Simulation summary

Calculations on SiH3(NMe2) adsorbed on bare Ir(111) (coverage 0.98 per nm², reacted: split into SiC2H6N (on Ir) and 3 × H (on Ir), 3 Si-H bonds opened) with r2SCAN+rVV10 yield a minimum Si-Ir distance between adsorbate Si and surface Ir of 2.29 Å and a minimum H-Ir distance between adsorbate H and surface Ir of 1.59 Å.